First-principles data

According to TASK on r²SCAN geometries, Ga-doped wurtzite CdS (P6₃mc) with Ga on 2.78% of the Cd sites (5.5×10²⁰ cm⁻³) (periodic impurity array (q = 0), undoped r2SCAN+rVV10 latt. params., w/o SOC) (remark: the same calculation in HSE06 missed its lab check) has a theoretical change in Eg on adding as many electrons to the undoped host in jellium of -0.052 eV, a blue shift of the absorption edge of the undoped host at the same electron concentration in jellium of 0.924 eV, a Drude effective mass of the pure host with as many conduction electrons on a homogeneous positive background of 0.394 m₀ and a bare plasma frequency ωp of the dopant-free host with equally many electrons in jellium of 1.39 eV.

At the r2SCAN meta-GGA level, anatase TiO2 (I41/amd) with Sb on 3.12% of the Ti sites (9.1×10²⁰ cm⁻³) (periodic array of neutral dopants, at the undoped r2SCAN lattice, no spin-orbit coupling) (remark: the same calculation in HSE06 missed its lab check) shows a theoretical change in Eg on adding as many electrons to the undoped host in jellium of 0.042 eV, a Drude effective mass of the pure host with as many conduction electrons on a homogeneous positive background of 0.880 m₀ and a bare plasma frequency ωp of the dopant-free host with equally many electrons in jellium of 1.20 eV.

According to r2SCAN meta-GGA, MgZnO2(Pmc21):Al_Mg 6.25%, 1.3×10²¹ cm⁻³ (neutral dopants arranged periodically in an ordered alloy, fixed undoped r2SCAN cell, without spin-orbit interaction) (remark: the same calculation in HSE06 missed its lab check) has a theoretical change in Eg on adding as many electrons to the undoped host in jellium of -0.030 eV, a blue shift of the absorption edge of the undoped host at the same electron concentration in jellium of 1.085 eV, a Drude effective mass of the pure host with as many conduction electrons on a homogeneous positive background of 0.505 m₀ and a bare plasma frequency ωp of the dopant-free host with equally many electrons in jellium of 1.90 eV.

According to TASK on r²SCAN geometries, AlP (F-43m) with Sn on 3.12% of the Al sites (7.6×10²⁰ cm⁻³) (periodic array of neutral dopants, at the undoped r2SCAN lattice, no spin-orbit coupling) (remark: the same calculation in HSE06 missed its lab check) has a theoretical change in Eg on adding as many electrons to the undoped host in jellium of -0.049 eV, a Drude effective mass of the pure host with as many conduction electrons on a homogeneous positive background of 0.400 m₀ and a bare plasma frequency ωp of the dopant-free host with equally many electrons in jellium of 1.62 eV.

According to HSE06 on r²SCAN geometries, the F-43m phase of AlSb with Ge-for-Sb substitution at 6.25% of the Sb positions (doping level 1.1×10²¹ cm⁻³) (periodic impurity array (q = 0), undoped r2SCAN+rVV10 latt. params., w/o SOC) (remark: this method missed its lab check) has a theoretical band gap change of the undoped host at the same hole concentration in a jellium background of 0.010 eV, an optical mass of the pristine host at the same hole density with compensating jellium of 0.437 m₀ and an unscreened plasma energy of the undoped host at the same hole concentration with a jellium background of 1.84 eV.

According to TASK on r²SCAN geometries, GaP (F-43m) with Te on 1.56% of the P sites (3.9×10²⁰ cm⁻³) (periodic array of neutral dopants, at the undoped r2SCAN lattice, no spin-orbit coupling) (remark: the same calculation in HSE06 missed its lab check) has a theoretical change in Eg on adding as many electrons to the undoped host in jellium of -0.013 eV.

According to TASK on r²SCAN geometries, P-4m2 InAlP2 with 6.8×10²⁰ Si atoms/cm³ occupying 6.25% of the Al positions (neutral dopants arranged periodically in an ordered alloy, fixed undoped r2SCAN cell, without spin-orbit interaction) (remark: the same calculation in HSE06 missed its lab check; the band edge that is followed isn't the host's outermost in this method) has a theoretical change in Eg on adding as many electrons to the undoped host in jellium of -0.033 eV.

At the r2SCAN meta-GGA level, GaSb (F-43m) with Ge on 3.12% of the Sb sites (5.5×10²⁰ cm⁻³) (periodic array of neutral dopants, at the undoped r2SCAN+rVV10 lattice, no spin-orbit coupling) (remark: the same calculation in HSE06 missed its lab check) shows a theoretical band gap change of the undoped host at the same hole concentration in a jellium background of 0.001 eV, an absorption-edge upshift ΔE (undoped host + jellium, same hole concentration p) of 0.487 eV, an optical mass of the pristine host at the same hole density with compensating jellium of 0.321 m₀ and an unscreened plasma energy of the undoped host at the same hole concentration with a jellium background of 1.54 eV.

According to r²SCAN on r²SCAN+rVV10 geometries, 2H-MoSe2 (P63/mmc) substitutionally doped with iodine to 3.2×10²⁰ cm⁻³ (1% of the selenium sites) (layered bulk, neutral dopants in a periodic supercell, undoped r2SCAN+rVV10 lattice parameters, without SOC) (remark: the same calculation in HSE06 missed its lab check) has a theoretical change in Eg on adding as many electrons to the undoped host in jellium of -0.001 eV.

At the LAK on r²SCAN geometries level, Zn2SnO4 (P4122) with 12.5% of the Zn sites occupied by Al (3.1×10²¹ cm⁻³) (uncharged dopants in a regular array, each next to 6 oxygen atoms, r2SCAN lattice as before doping, SOC ignored) (remark: the same calculation in HSE06 missed its lab check) shows a theoretical change in Eg on adding as many electrons to the undoped host in jellium of -0.020 eV, a blue shift of the absorption edge of the undoped host at the same electron concentration in jellium of 1.897 eV, a Drude effective mass of the pure host with as many conduction electrons on a homogeneous positive background of 0.571 m₀ and a bare plasma frequency ωp of the dopant-free host with equally many electrons in jellium of 2.73 eV.

At the r2SCAN meta-GGA level, SnO2 (P42/mnm) with I on 2.08% of the O sites (1.1×10²¹ cm⁻³) (periodic array of neutral dopants, at the undoped r2SCAN lattice, site symmetry m, no spin-orbit coupling) (remark: the same calculation in HSE06 missed its lab check; another form is close in energy, and other methods may prefer it) shows a theoretical change in Eg on adding as many electrons to the undoped host in jellium of -0.007 eV, a blue shift of the absorption edge of the undoped host at the same electron concentration in jellium of 1.483 eV, a Drude effective mass of the pure host with as many conduction electrons on a homogeneous positive background of 0.405 m₀ and a bare plasma frequency ωp of the dopant-free host with equally many electrons in jellium of 1.98 eV.

At the r²SCAN on r²SCAN+rVV10 geometries level, 2H-WS2 (P63/mmc) substitutionally doped with nitrogen to 3.7×10²⁰ cm⁻³ (1% of the sulfur sites) (layered bulk, neutral dopants in a periodic supercell, undoped r2SCAN+rVV10 lattice parameters, without SOC) (remark: the same calculation in HSE06 missed its lab check) shows a theoretical band gap change of the undoped host at the same hole concentration in a jellium background of 0.005 eV, an optical mass of the pristine host at the same hole density with compensating jellium of 0.713 m₀ and an unscreened plasma energy of the undoped host at the same hole concentration with a jellium background of 0.843 eV.